First-principles data

Mg3Pb2HgS6 (P3m1, no. 156)
functional: r²SCAN
volume: 27.0 Å³ per atom

ZrNbSiC (P6_3mc, no. 186)
functional: MACE-MPA-0 (machine-learned potential)
volume: 15.0 Å³ per atom

Ca3Al4Cd2 (P-62m, no. 189)
functional: MACE-MPA-0 (machine-learned potential)
elastic constant C44: 30.74 GPa
Poisson's ratio (Hill average): 0.283
longitudinal speed of sound in a polycrystal: 4.290 km/s
transverse speed of sound in a polycrystal: 2.358 km/s
elastic Debye temperature: 272.4 K

SrMgZn (P4/nmm, no. 129)
functional: MS1
calculated band gap: 0.00 eV

Pt2CuZn5 (I4/mmm, no. 139)
functional: MACE-MPA-0 (machine-learned potential)
elastic constant C44: 58.06 GPa
Poisson's ratio (Hill average): 0.354
longitudinal speed of sound in a polycrystal: 4.086 km/s
transverse speed of sound in a polycrystal: 1.941 km/s
elastic Debye temperature: 269.1 K

NaAcPb2SeS3 (Immm, no. 71)
functional: r²SCAN
volume: 27.7 Å³ per atom

rhombohedral BiFeO3 (R3c), -1.5% uniaxial strain along [0001], other dimensions held
functional: PBEsol+U
net moment: 0.00 μB per atom
measured: BiFeO3 (perovskite): saturation moment per atom 0.01 μB (in a saturating field, 5 K, weak ferromagnetism of canted antiferromagnet, epitaxial film, SQUID magnetometry)

Cd3ZnS3Se (P3m1, no. 156)
functional: r²SCAN
volume: 24.7 Å³ per atom

K3Cu3P2 (R-3m)
functional: PBEsol
energy of formation: -0.31 eV per atom

ordered Ge0.25Si0.75 (P2/m, no. 10)
functional: r²SCAN
lattice constant a: 6.727 Å
lattice constant b: 3.887 Å
lattice constant c: 6.729 Å
density: 3.141 g/cm³
mean distance to the nearest neighbour: 2.364 Å
β of the conventional cell: 109.5 °

Mg2CuGaSe4 (I-42m, no. 121), on the lattice of Mg2CuGaS4
functional: HSE06
calculated band gap: 2.89 eV

BaSrBiF (P4/nmm, no. 129), on the lattice of BaCaBiF
functional: PBEsol+D3
remark: without LO-TO splitting
top optical phonon: 230 cm⁻¹